Crystal	Symmetry	System	Functional	Remark	Result
rhodium	Fm-3m	cleavage fracture on a (111) plane decorated with Sc_Rh substitutional defects, 4.0 Sc per nm² or 1 per 4 primitive cells of the plane, neutral cell, cut between atomic planes 2.19 Å apart, with Sc in the crystal before cleaving	r2SCAN meta-GGA	r2SCAN probably overstates the clean faces' magnetism	QTAIM atomic charge q(Sc) 1.56 e; minimum Sc-Rh distance 2.687 Å; length increase ΔL perpendicular to the sheet 0.12 Å
one Sc atom on a free-standing trigonal-prismatic (1H) MoTe2 monolayer missing one Te atom from its upper face	-	where it lands from below	r2SCAN+rVV10	-	Bader effective charge of Sc, positive for electron loss 1.22 e; Hirshfeld atomic spin moment, Sc 1.02 Bohr magnetons; total spin magnetic moment 1 Bohr magnetons; minimum Sc–Te distance 2.76 Å
one Sc adatom on free-standing monolayer h-BN with a Stone-Wales defect	-	where it lands from above	r2SCAN+rVV10	-	Bader effective charge of Sc, positive for electron loss 1.83 e; Hirshfeld atomic spin moment, Sc 0.18 Bohr magnetons; total spin magnetic moment 1 Bohr magnetons; minimum Sc–N distance 1.98 Å; minimum Sc–B distance 2.45 Å
single Sc atom on free-standing ML 1H-WSe2 with an in-plane Se divacancy, both vacancies in the top face at adjacent sites	-	where it lands from above	r2SCAN+rVV10	-	Bader effective charge of Sc, positive for electron loss 1.38 e; Hirshfeld atomic spin moment, Sc 0.33 Bohr magnetons; total spin magnetic moment 1 Bohr magnetons; minimum Sc–W distance 2.76 Å; minimum Sc–Se distance 2.85 Å